Calculated properties

PBEsol on HSE06 geometries run on corundum (alumina), molybdenum at the aluminum position, charge +2, spin 1/2, about C1 symmetry, nucleus: Al with 6 O at 1.83 to 2.00 Å, 3.58 Å from the atom with the most spin (remark: the isotropic part lacks core polarization) finished: isotropic ²⁷Al hyperfine coupling a = 17.0 MHz, axial ²⁷Al hyperfine coupling b (A∥ = a + 2b) = 1.67 MHz
r2SCAN on HSE06 geometries run on aluminum nitride, vacancy–silicon complex (V_{N}–Si_{Al}), charge -3, spin 1/2, about Cs symmetry, nucleus: Al with 3 N at 1.91 to 1.93 Å and 1 Si at 2.33 Å, 2.33 Å from the atom with the most spin, mean of 2 alike (remark: the isotropic part lacks core polarization) finished: isotropic ²⁷Al hyperfine coupling a = 85.0 MHz, axial ²⁷Al hyperfine coupling b (A∥ = a + 2b) = 8.78 MHz